PBEsol predicts that Cl-site Se (next to 2 Cd) in K2CdCl4 (C2/m) (1 in every 16 substituted) has a calculated largest energy gap near the Fermi level of 2.291 eV and a calculated HOMO-LUMO gap of 0.553 eV.
HSE06 gives O-site N (site 1 of 3) in LaMoO4F (lanthanum fluoride molybdate) (C2/m) (1 in every 16 substituted) (remark: doubtful) a calculated largest energy gap near the Fermi level of 2.426 eV.
N12 predicts that InGa4Al3Se8 (P3m1) has a calculated largest energy gap near the Fermi level of 1.201 eV and a calculated HOMO-LUMO gap of 1.201 eV.
HSE06 gives a neutral S vacancy (next to 1 Ca, 1 Sr and 2 Y) in SrCaY4S8 (R3m) (28-atom supercell) a calculated largest energy gap near the Fermi level of 2.441 eV and a calculated HOMO-LUMO gap of 0.775 eV.